Computed values

Q: What does r²SCAN give for Na3Tl3IrO8 (R-3m, no. 166)?
A: The free-carrier plasma frequency is 1.39 eV, the √⟨v_F²⟩ is 2.02 ×10⁵ m/s, the ρλ is 53.2 ×10⁻¹⁶ Ω m², the lowest plasma frequency ωp is 0.19 eV, the plasma frequency along the direction where it is highest is 1.69 eV and the resistivity–mean free path product along the best axis is 35.7 ×10⁻¹⁶ Ω m².

Task: estimate the r2SCAN+U result for Zn3Cr4PaO12 (Im-3).
Answer: free-carrier plasma frequency 1.19 eV, √⟨v_F²⟩ 1.25 ×10⁵ m/s and ρλ 46.8 ×10⁻¹⁶ Ω m²

Q: What does r²SCAN give for Ga4Sn (C2/m, no. 12)?
A: The free-carrier plasma frequency is 6.82 eV, the √⟨v_F²⟩ is 11.1 ×10⁵ m/s, the ρλ is 12.7 ×10⁻¹⁶ Ω m², the lowest plasma frequency ωp is 5.88 eV, the plasma frequency along the direction where it is highest is 7.26 eV and the resistivity–mean free path product along the best axis is 11.4 ×10⁻¹⁶ Ω m².

Q: What does r²SCAN give for Co3Rh5 (Cmmm, no. 65)?
A: The free-carrier plasma frequency is 5.58 eV, the √⟨v_F²⟩ is 4.02 ×10⁵ m/s, the ρλ is 7.22 ×10⁻¹⁶ Ω m², the lowest plasma frequency ωp is 5.18 eV, the plasma frequency along the direction where it is highest is 5.81 eV and the resistivity–mean free path product along the best axis is 6.81 ×10⁻¹⁶ Ω m².

Q: What does r²SCAN give for Hf2Zn (I4/mmm, no. 139)?
A: The free-carrier plasma frequency is 4.33 eV, the √⟨v_F²⟩ is 4.58 ×10⁵ m/s, the ρλ is 12.7 ×10⁻¹⁶ Ω m², the lowest plasma frequency ωp is 3.29 eV, the plasma frequency along the direction where it is highest is 4.77 eV and the resistivity–mean free path product along the best axis is 10.6 ×10⁻¹⁶ Ω m².

Q: What does r²SCAN give for Ca2Ag2Sn (C2/c)?
A: The free-carrier plasma frequency is 2.16 eV, the √⟨v_F²⟩ is 4.35 ×10⁵ m/s, the ρλ is 49.4 ×10⁻¹⁶ Ω m², the lowest plasma frequency ωp is 1.86 eV, the plasma frequency along the direction where it is highest is 2.51 eV and the resistivity–mean free path product along the best axis is 39.6 ×10⁻¹⁶ Ω m².

Q: What does r²SCAN give for CaCoC2 (Amm2)?
A: The free-carrier plasma frequency is 0.74 eV, the √⟨v_F²⟩ is 1.46 ×10⁵ m/s, the ρλ is 151 ×10⁻¹⁶ Ω m², the lowest plasma frequency ωp is 0.25 eV, the plasma frequency along the direction where it is highest is 0.94 eV and the resistivity–mean free path product along the best axis is 104 ×10⁻¹⁶ Ω m².

Q: What does r2SCAN+rVV10 give for Ba2GaBi4 (I4/mmm, no. 139)?
A: The free-carrier plasma frequency is 5.65 eV, the √⟨v_F²⟩ is 11.0 ×10⁵ m/s, the ρλ is 17.7 ×10⁻¹⁶ Ω m², the lowest plasma frequency ωp is 2.07 eV, the plasma frequency along the direction where it is highest is 6.76 eV and the resistivity–mean free path product along the best axis is 12.7 ×10⁻¹⁶ Ω m².

Task: estimate the r²SCAN result for MgZr2Pt9 (P4/mmm, no. 123).
Answer: free-carrier plasma frequency 3.72 eV, √⟨v_F²⟩ 4.00 ×10⁵ m/s, ρλ 16.7 ×10⁻¹⁶ Ω m², lowest plasma frequency ωp 3.49 eV, plasma frequency along the direction where it is highest 3.82 eV and resistivity–mean free path product along the best axis 15.5 ×10⁻¹⁶ Ω m²

Q: What does r2SCAN+rVV10 give for YZrBi (P4/nmm)?
A: The free-carrier plasma frequency is 3.25 eV, the √⟨v_F²⟩ is 3.66 ×10⁵ m/s, the ρλ is 19.4 ×10⁻¹⁶ Ω m², the lowest plasma frequency ωp is 1.82 eV, the plasma frequency along the direction where it is highest is 3.77 eV and the resistivity–mean free path product along the best axis is 14.8 ×10⁻¹⁶ Ω m².

Task: estimate the r²SCAN result for OsAl (Pm-3m).
Answer: free-carrier plasma frequency 8.60 eV, √⟨v_F²⟩ 7.81 ×10⁵ m/s and ρλ 5.58 ×10⁻¹⁶ Ω m²

Q: What does r²SCAN give for MoNi (P21/m)?
A: The free-carrier plasma frequency is 5.58 eV, the √⟨v_F²⟩ is 4.16 ×10⁵ m/s, the ρλ is 7.54 ×10⁻¹⁶ Ω m², the lowest plasma frequency ωp is 3.99 eV, the plasma frequency along the direction where it is highest is 7.14 eV and the resistivity–mean free path product along the best axis is 5.35 ×10⁻¹⁶ Ω m².

Q: What does r²SCAN give for Ag3CuSb3Se8 (R-3m)?
A: The free-carrier plasma frequency is 2.99 eV, the √⟨v_F²⟩ is 4.86 ×10⁵ m/s, the ρλ is 30.1 ×10⁻¹⁶ Ω m², the lowest plasma frequency ωp is 2.59 eV, the plasma frequency along the direction where it is highest is 3.17 eV and the resistivity–mean free path product along the best axis is 27.4 ×10⁻¹⁶ Ω m².

Q: What does r²SCAN give for La2IrAgGa (P21/m)?
A: The free-carrier plasma frequency is 2.85 eV, the √⟨v_F²⟩ is 3.31 ×10⁵ m/s, the ρλ is 21.8 ×10⁻¹⁶ Ω m², the lowest plasma frequency ωp is 2.43 eV, the plasma frequency along the direction where it is highest is 3.21 eV and the resistivity–mean free path product along the best axis is 17.4 ×10⁻¹⁶ Ω m².

Q: What does r²SCAN give for MnNi2Ga2 (P-3m1, no. 164)?
A: The free-carrier plasma frequency is 5.71 eV, the √⟨v_F²⟩ is 6.57 ×10⁵ m/s, the ρλ is 10.2 ×10⁻¹⁶ Ω m², the lowest plasma frequency ωp is 5.54 eV, the plasma frequency along the direction where it is highest is 6.03 eV and the resistivity–mean free path product along the best axis is 9.39 ×10⁻¹⁶ Ω m².

Q: What does r²SCAN give for Tl2CoCr2Se6 (C2/m)?
A: The free-carrier plasma frequency is 1.82 eV, the √⟨v_F²⟩ is 3.01 ×10⁵ m/s, the ρλ is 50.5 ×10⁻¹⁶ Ω m², the lowest plasma frequency ωp is 1.68 eV, the plasma frequency along the direction where it is highest is 1.91 eV and the resistivity–mean free path product along the best axis is 45.2 ×10⁻¹⁶ Ω m².